Simulation summary

Ta2Al3 (space group P4/m) by optB88-vdW -> density of states within about 0.2 eV of the Fermi energy 0.463 states/eV per atom
Pd2ZnAl (space group P4/mmm) by PBEsol+SOC -> density of states within about 0.2 eV of the Fermi energy 0.369 states/eV per atom, mean Fermi speed 7.923 10⁵ m/s
tantalum molybdenum nitride TaMo2N (space group #65) by AM05 -> density of states within about 0.2 eV of the Fermi energy 0.602 states/eV per atom, mean Fermi speed 4.271 10⁵ m/s
MgPd2Ag (space group P4/mmm), on the lattice of MgPd2Zn by DFT (r2SCAN) -> density of states within about 0.2 eV of the Fermi energy 0.226 states/eV per atom, mean Fermi speed 10.80 10⁵ m/s, directionally averaged bare plasma frequency 6.900 eV, intraband plasma frequency ωp (E ∥ ab) 6.765 eV, free-carrier plasma energy in the c direction 7.164 eV, direction-averaged ρλ 11.43 10⁻¹⁶ Ω m²